DFT results

## GaMo2C MAX phase (P6_3/mmc), under +1.2% of biaxial strain in the (0001) plane (on the ordered crystal's own axes)
DFT (r2SCAN) results
density of states within about 0.4 eV of the Fermi level: 0.554 states/eV per atom

## Sc4C3N (Pm-3m)
DFT-PBEsol results
density of states within about 0.4 eV of the Fermi level: 0.576 states/eV per atom
highest zone-centre vibration of the computed cell: 493.5 cm⁻¹
energy of mixing from ScN and ScC in the Fm-3m structure: 25.87 meV/atom